Simulation summary

* slab model of the monoclinic HfO2 (111) surface (P21/c, free-standing, 2 cation layers), bare slab, in-plane cell relaxed, areas from the unrelaxed cell: r²SCAN+rVV10 (remark: not checked against measurements; the film left that phase as it relaxed, and what it became depends on the search) mean cation–O bond length for 3-coordinate O at the surface 2.14 Å, mean Bader charge of 3-coordinate oxygen at the surface -1.33 e, mean cation–O bond length for 4-coordinate O at the surface 2.14 Å, mean Bader charge of 4-coordinate oxygen at the surface -1.33 e
* a free-standing (101) film of 2 cation layers cut from tetragonal (P42/nmc) Hf0.5Zr0.5O2, indexed on a 3.6 × 3.6 × 5.2 Å cell, Hf and Zr in alternate planes, with 4 × (O replaced by 2 F) on each face per 45 Å² cell: r²SCAN+rVV10 (remark: not checked against measurements; the film left that phase as it relaxed, and what it became depends on the search; the phase may yet survive in DFT) mean cation–O bond length for 3-coordinate O at the surface 2.06 Å, mean Bader charge of 3-coordinate oxygen at the surface -1.25 e, mean cation–O bond length for 4-coordinate O at the surface 2.21 Å, mean Bader charge of 4-coordinate oxygen at the surface -1.33 e
* polar o-phase (Pca21) ZrO2 (011) film with 8 layers of metal ions and vacuum on both sides, polar axis along c, under +1.5% biaxial strain, clean surfaces labeled by the as-cut polarization: r²SCAN+rVV10 (remark: not checked against measurements; the film left that phase as it relaxed, and what it became depends on the search) mean bond distance from O to its 3 nearest-neighbor cations at the surface the polarization points away from 2.17 Å, mean atoms-in-molecules (AIM) charge per O atom bonded to 3 cations at the negative (P−) polar face -1.32 e